## Si2N2O (Cmc21), vacancy of O next to a vacancy of Si, charge 0, spin 1, about C1 symmetry, nucleus: Si with 1 O at 1.63 Å and 3 N at 1.69 to 1.74 Å, 1.69 Å from the atom with the most spin, the higher in isotropic coupling's size of 2 such
PBEsol on HSE06 geometries results
remark: the ground state is unsure
∫(ρ↑ − ρ↓) dV over the atom's Voronoi cell: 0.009 electrons

## α-cristobalite SiO2(101) with 4.9 single silanols per nm², Si atom (in C2H6O2Si; bonded to 2 O, and to O of the surface) of the adsorbed product of the step O-Si(nPr)(OMe)2* + H → O-Si(OMe)2* + C3H8 (earlier: Si(nPr)(OMe)3 binds at O-H and loses OMe as MeOH), coverage 0.61 per nm²
HSE06 ΔSCF on r²SCAN+rVV10 geometries results
remark: not checked against measurements; the product may have lower forms
core-level Si 2p3/2 binding-energy shift (relative to Si bonded to 3 O and C in gaseous Si(nPr)(OMe)3): 1.27 eV

## clean (100)-oriented TiN surface, bis(ethylbenzene)molybdenum adsorbed on a full inhibitor layer of ethanol (bound by EtOH → C2H5O* + ½ H2; 6.7 per nm²), lateral cell area: 1.78 nm²
transition-state theory on optB88-vdW//r²SCAN+rVV10 results
remark: not checked against measurements; its electronic state is in doubt; with estimated vibrations
lg(k<sub>des</sub>/s⁻¹), molecular desorption, T = 150 °C: 9.2
lg(k<sub>des</sub>/s⁻¹), molecular desorption, T = 250 °C: 11.0
lg(k<sub>des</sub>/s⁻¹), molecular desorption, T = 350 °C: 12.1

## Zn/Mo co-doped tetragonal ZrO<sub>2</sub> (P42/nmc) with 3.12% Zn and 3.12% Mo on the cation sites, 0 GPa, Zr<sub>30</sub>ZnMoO<sub>64</sub> quasirandom supercell, single configuration
HSE results
remark: not checked against measurements
one third of the trace of the optical dielectric tensor: 4.75

## P-doped wurtzite AlN (2.08% anion substitution), Al<sub>48</sub>PN<sub>47</sub> supercell, zero stress, monodomain
r²SCAN results
remark: not checked against measurements
elastic constant C<sub>11</sub>: 396 GPa
elastic constant C<sub>12</sub>: 135 GPa
elastic constant C<sub>13</sub>: 103 GPa
elastic constant C<sub>33</sub>: 374 GPa
elastic constant C<sub>44</sub>: 119 GPa

## c-indium oxide, Bi replacing In (Bi<sub>In</sub>), charge 0, on the In site with 6 O at 2.13 to 2.23 Å, atom: Bi with 6 O at 2.25 to 2.36 Å, part of the defect
r²SCAN ΔSCF results
remark: such values missed their lab check, which had only other elements; the frozen core may make Bi's shifts too large
Bi 4f initial-state CLS vs. Bi_In (q = +2): -1.79 eV

## an isolated pair of neutral Br and Xe atoms, lowest electronic state found, relative to the separate atoms
scalar-relativistic MP2 results
remark: not checked against measurements
pair interaction energy at an interatomic distance of 2.4 Å: 1.416 eV
pair interaction energy at an interatomic distance of 2.6 Å: 0.584 eV
pair interaction energy at an interatomic distance of 2.8 Å: 0.214 eV
pair interaction energy at an interatomic distance of 3 Å: 0.055 eV

## bare NiAl(110), W atom (in F5W; bonded to 5 F, and to Ni of the surface) of reacted WF6 (split into F5W (on Al and Ni) and F (on Al)), coverage 1.08 per nm²
PBEsol ΔSCF on r²SCAN+rVV10 geometries results
remark: its lab check passed, but had no case like this; its calibration, in a metal, may not carry over; other products may be lower; less sure for a transition metal in a compound
tungsten 4f7/2 electron binding energy below the Fermi level after calibration against a single experimental peak: 33.44 eV

## rutile magnesium fluoride (P4<sub>2</sub>/mnm), H in an interstitial position (H<sub>i</sub>)
r²SCAN with HSE06 band edges results
remark: such peaks were too low in GaN
emission peak energy for radiative hole capture in charge state -1: 3.64 eV

## pair of neutral P and Te atoms in vacuum, lowest-energy electronic solution found, head-on encounter, energy as E<sub>CM</sub>
scalar-relativistic Hartree-Fock results
remark: not checked against measurements
minimum interatomic separation R<sub>min</sub> in a collision at 1000 eV: 0.571 Å
minimum interatomic separation R<sub>min</sub> in a collision at 3000 eV: 0.3834 Å

## dissociative ionization of gaseous CClBrI into CClI + Br⁺ + 2 e⁻ by electron impact
PBE0-D3(BJ)//ωB97X-D3(BJ) results
remark: not checked against measurements
thermodynamic energy threshold E<sub>thr</sub> at 0 K: 14.33 eV

## 3C-silicon carbide, Br replacing C (Br<sub>C</sub>), in the q = +3 charge state
GGA-PBEsol results
remark: from a small supercell, whose images affect the defect strongly
Br self-force constant (same in all directions): 13.9 eV/Å²